DFT results

| Compound | Symmetry | Theory | Volume per atom [Å³ per atom] |
|---|---|---|---|
| Ti₄Sn | Imma | r²SCAN | 17.9 |